{"compound": "monoclinic Se4TaZr", "space_group": "P2/m, monoclinic", "system": "(001) facet", "method": "r²SCAN", "r²SCAN adsorption energy of H [eV]": 0.75, "OH adsorption energy using the regularized-restored SCAN (r²SCAN) functional [eV]": 1.457, "E_ads(H) − E_ads(OH) (r²SCAN) [eV]": -0.70}
{"compound": "Mn5Si3-type Si3Y5", "system": "S interstitial defect", "method": "r²SCAN", "binding energy of an extra sulfur atom to the host lattice [eV]": 4.30, "change in cell volume induced by one extra sulfur atom [Å³]": 9.9, "net spin moment change of the simulation cell after inserting one sulfur atom [Bohr magnetons]": 0.00}
{"compound": "rhombohedral Cu3SSe3Ta", "space_group": "R3m, rhombohedral", "system": "(11-20) facet", "method": "r²SCAN", "surface energy per unit area [J/m²]": 0.6}
{"compound": "rocksalt AsSn", "method": "r²SCAN", "density ρ [g/cm3]": 6.77, "atomization energy per atom [eV/atom]": 3.11, "DOS(E_F) [per eV per atom]": 0.31}
{"compound": "ZrPt8", "space_group": "I4/mmm", "method": "r²SCAN", "net spin moment [μB/atom]": 0.0}
{"compound": "Ba3Al2P4", "space_group": "C2/c", "method": "r2SCAN+rVV10", "modulus of rigidity [GPa]": 23, "E [GPa]": 59}
{"compound": "orthorhombic GeN2Sr2", "space_group": "Cmce, orthorhombic", "method": "r²SCAN", "compression modulus [GPa]": 67}
{"compound": "Bi2CoMnO6", "space_group": "C2/c", "method": "r2SCAN+U", "volume [Å^3/atom]": 12}
{"compound": "orthorhombic Ge3La3Ru", "space_group": "Cmcm, orthorhombic", "system": "(011) facet", "method": "r²SCAN", "surface energy per unit area [J/m²]": 1.0}
{"compound": "orthorhombic In2SbTe3", "space_group": "Immm, orthorhombic", "system": "(001) facet", "method": "RPBE", "work function φ [eV]": 4.3}
{"compound": "cubic Ge2O7Sc2", "space_group": "Fd-3m, cubic", "system": "Sc-site Ti", "method": "the study of a defect in HSE06 (with r2SCAN's lattice and size correction)", "donor ionisation energy E_C − E_D calculated with HSE06 [eV]": 2.78, "E_A − E_VBM of the defect (HSE06) [eV]": 4.21, "HSE06 depth of the defect's deepest level from the nearer band edge [eV]": 2.78}
{"compound": "monoclinic Cu2S2Se2SiZn", "space_group": "Pc, monoclinic", "method": "HSE", "calculated minimum vertical gap between the valence and conduction bands [eV]": 2.54, "calculated electronic band gap E_g with SOC included [eV]": 2.51}